Simulation summary

monoclinic KTe4 (P21/c); r²SCAN; atomic volume: 39.1 Å³/atom
trigonal B10GaHg2Sc2Ta3 (P3m1); r²SCAN; heat of formation: -0.60 eV per atom
triclinic Ba2H4Pd (P1), (100) facet; r2SCAN+rVV10 (remark: perhaps lowered by a distortion); surface energy: 0.70 J/m2
monoclinic AlGaIr2Te8 (Cm); r2SCAN+D4; shear modulus: 19 GPa; elastic modulus (E): 48 GPa
orthorhombic BiCaSn2 (Cmcm), neutral Bi vacancy; r2SCAN+rVV10; total magnetic moment change ΔM upon vacancy formation: 0.00 μ_B
Ga3AsSe3 (Cm); HSE06; calculated Eg (direct): 1.36 eV; vs lab value: Ga2.25As0.75Se2.25 (alloy, sphalerite, F-43m): band gap 1.7 eV (conductivity and Hall vs temperature)
tetragonal CuLiS4SnZn (I-4); r2SCAN+rVV10; calculated density: 3.95 g cm⁻³; cohesive energy of the solid: 3.70 eV per atom
La32RuBi15Sb16 (Pm-3m); r2SCAN+rVV10; heat of formation: -1.35 eV per atom
cubic AsBa3Cl3 (Pm-3m); r2SCAN+rVV10; magnetic moment per atom: 0.00 μ_B/atom
hexagonal C3SnTi2V2 (P63/mmc); r²SCAN; compression modulus: 173 GPa
monoclinic Ba4CeMn3O32P8 (C2/m), (42-1) facet; r²SCAN; VBM depth below vacuum: 7.22 eV
rhombohedral FNaO6Sr6 (R-3); r²SCAN; heat of formation: -2.91 eV per atom
Pd7Te3 (C2/m), (11-2) surface; r²SCAN; WF: 4.72 eV
tetragonal CuO3Si (P4/mbm); r2SCAN+U+rVV10; heat of formation: -2.07 eV per atom
Na8HfGe4Se12 (P2); r²SCAN; atomic volume: 25.6 Å³/atom
rhombohedral As4Cu6Mg3S12 (R3); HSE06; magnetic moment per atom: 0.00 μ_B/atom